Computed values

Sc<sub>3</sub>Nb in #139 by r²SCAN -> volume 22.2 Å³/atom
Cs<sub>3</sub>SiTe<sub>3</sub> in #12 by r²SCAN+rVV10 -> distance to the next valence band 0.08 eV
Tl2VBr2Cl4 in C2/m by r²SCAN+U+rVV10 -> gap slope with pressure -88.3 meV/GPa, calculated gap slope with log volume 1.98 eV, calculated least direct gap slope with log volume 1.28 eV, log moment slope with log volume 0.02, hydrostatic bulk modulus 22.5 GPa
MoMn<sub>3</sub>N in #221 by r²SCAN -> formation energy -0.11 eV/atom
Sr<sub>2</sub>LaSbO<sub>6</sub> in #148 by r²SCAN -> field gradient Vzz (Sr) 6.37 ×10²¹ V/m², field gradient's asymmetry (Sr) 0.00, quadrupole coupling size (Sr) 47.0 MHz, highest NQR line (Sr) 7.83 MHz, field gradient Vzz (La) 11.3 ×10²¹ V/m², field gradient's asymmetry (La) 0.00
Ag6OsF12 in R-3 by r²SCAN -> electron density of states mass 13 m_e, effective density of conduction states at 300 K 1.2e+21 per cm³, distance to the next conduction band of its spin 0.53 eV, hole mass 27 m_e, hole density of states mass 20 m_e, effective density of valence states at 300 K 2.3e+21 per cm³
Ce<sub>2</sub>PaNp<sub>3</sub>P<sub>6</sub> in #12 by r²SCAN -> magnetisation 0.001 T, spin polarisation at Fermi level -2 %
La<sub>4</sub>BiTe<sub>2</sub>S in #10 by r²SCAN+rVV10 -> resistivity times mean free path along worst axis 39.8 ×10⁻¹⁶ Ω m²
CoAm2(SO4)2(TeO3)2 in P-1 by r²SCAN+U -> electron density of states mass 11 m_e, effective density of conduction states at 300 K 8.6e+20 per cm³, distance to the next conduction band of its spin 0.00 eV, distance to the conduction bottom of the other spin 2.38 eV, hole density of states mass 15 m_e, effective density of valence states at 300 K 1.5e+21 per cm³
In<sub>4</sub>Ti<sub>3</sub>Br<sub>12</sub> in #8 by r²SCAN+U+rVV10 -> distance to the next valence band of its spin 0.02 eV
Rb<sub>3</sub>LaBi<sub>2</sub>Te<sub>6</sub> in #12 by r²SCAN+rVV10 -> volume 39.1 Å³/atom
SrNi<sub>2</sub>In<sub>5</sub> in #71 by r²SCAN -> elastic constant (C11) 112 GPa, elastic constant (C12) 45.9 GPa, elastic constant (C13) 31.0 GPa, elastic constant (C22) 121 GPa, elastic constant (C23) 57.2 GPa, elastic constant (C33) 99.1 GPa